Computed values

PBEsol ΔSCF on r2SCAN+rVV10 geometries run on bare, unpassivated (110) RuAl, surface Ru atom (bonded to 6 Al and 4 Ru, and to C and Al of the adsorbate; 0.2 Å above the adsorbate-free surface's top heavy atom) beside intact adsorbed AlEt3, coverage 1.00 per nm² (remark: its lab check passed, but had no case like this) finished: Ru 3d5/2 BE shift from the substrate signal = 0.23 eV